crystal  space group  theory  remark  net magnetic moment μ [μB per atom]
CoNiPt2  P4/mmm, No. 123  r2SCAN meta-GGA  -  0.9
scheelite scandium vanadate  -  r2SCAN meta-GGA  -  0.0
LiCu2B3S6  I-42d  r2SCAN+rVV10  -  0.0
Lu3Mg2GaGe2O12  P1, No. 1  r2SCAN meta-GGA  -  0.0
AcAl2N3  Cmc2_1, No. 36  r2SCAN meta-GGA  -  0.0
Mg7CdWO4(SO4)7  Cm, No. 8  r2SCAN0  -  0.0
NaScBi  I4/mmm, No. 139  r2SCAN+rVV10  -  0.3
Co3Ni2Pt  C2  r2SCAN meta-GGA  -  1.3
Sc4Nb4F27  P-1  r2SCAN meta-GGA  the magnetic order is undecided  0.0
MgAsTe2Br  R-3m, No. 166  rev-vdW-DF2  -  0.0
Mg8(IO3)(SO4)7F  Cm, No. 8  r2SCAN0  -  0.0
CsTi4Ru4Os6Al4As2  I4/mmm, No. 139  r2SCAN meta-GGA  -  0.0
ordered Hf2IrPdSnSb0.5As0.5  R3m, No. 160  MS2  -  0.0
Hf18Si11N31  P-62m, No. 189  r2SCAN meta-GGA  -  0.0
Hf2N2Te  P6_3/mmc, No. 194  r2SCAN meta-GGA  -  0.0
CuMg5O6  C2/m, No. 12  HSE06 hybrid DFT  -  0.0